DFT results

| formula | space group | system | theory | remark | result |
|---|---|---|---|---|---|
| cubic BaTiO$_{3}$ | Pm$\bar{3}$m | -2.4% uniaxial strain along [110] | SevenNet-l3i5 (machine-learned potential) | - | E(ε) − E(0) 6.232 meV per atom; uniaxial stress (+ tensile, − compressive) -6.399 GPa |
| Cd$_{6}$SSe$_{2}$Te$_{3}$ | Cm | -2.25% biaxial strain in the (001) plane | PBE | - | E(ε) − E(0) 5.676 meV per atom; direction-averaged in-plane stress σ$_{ip}$ (positive for tension) -1.250 GPa |
| NaY2CuS4 | Cmcm | -0.75% uniaxial strain along [001] | PBEsol | - | E(ε) − E(0) 0.317 meV per atom; uniaxial stress (+ tensile, − compressive) -0.643 GPa |
| Sc3GaN4 | R-3m | -3.6% biaxial strain in the (0001) plane | MACE-MPA-0+D3(BJ) (machine-learned potential) | - | E(ε) − E(0) 48.87 meV per atom; direction-averaged in-plane stress σ$_{ip}$ (positive for tension) -21.58 GPa |
| ordered Ga$_{0.6}$Al$_{0.4}$Sb | R3m | -1.5% uniaxial strain along [1-100] | MACE-MPA-0 (machine-learned potential) | - | E(ε) − E(0) 1.476 meV per atom; uniaxial stress (+ tensile, − compressive) -1.046 GPa |
| In$_{3}$AuSn | Cm | -3% uniaxial strain along [010], other dimensions held | MACE-MPA-0 (machine-learned potential) | doubtful: it relaxed to a cell whose proportions differ from the given one's by over 8% | E(ε) − E(0) 3.342 meV per atom; uniaxial stress (+ tensile, − compressive) -1.453 GPa |
| GeSi3O8 | C2 | +2% biaxial strain in the (001) plane | rigid-ion Morse (force field) | - | E(ε) − E(0) 1.175 meV per atom; direction-averaged in-plane stress σ$_{ip}$ (positive for tension) 0.548 GPa |
| NiCuAl | Cm | +2.4% uniaxial strain along [001], other dimensions held | EAM (force field) | doubtful: it relaxed to a cell whose proportions differ from the given one's by over 8% | E(ε) − E(0) 2.527 meV per atom; uniaxial stress (+ tensile, − compressive) 2.562 GPa |
| Tl$_{2}$TeCl$_{6}$ | Fm$\bar{3}$m | +2% uniaxial strain along [001] | PET-MAD-S 1.6 (machine-learned potential) | - | E(ε) − E(0) 0.607 meV per atom; uniaxial stress (+ tensile, − compressive) 0.343 GPa |
| ordered In$_{0.25}$Ga$_{0.75}$Se | P3m1 | +2.4% uniaxial strain along [11-20], other dimensions held | PBE+D3(BJ) | - | E(ε) − E(0) 3.647 meV per atom; uniaxial stress (+ tensile, − compressive) 1.860 GPa |
| NbRu$_{3}$O$_{8}$ | Cmmm | -1% biaxial strain in the (100) plane | SevenNet-l3i5 (machine-learned potential) | - | E(ε) − E(0) 3.711 meV per atom; direction-averaged in-plane stress σ$_{ip}$ (positive for tension) -5.479 GPa |
| ordered In$_{0.6}$Al$_{0.4}$P$_{0.6}$As$_{0.4}$ | Cm | -1.5% biaxial strain in the (001) plane | PET-OMat-S (machine-learned potential) | - | E(ε) − E(0) 3.876 meV per atom; direction-averaged in-plane stress σ$_{ip}$ (positive for tension) -1.673 GPa |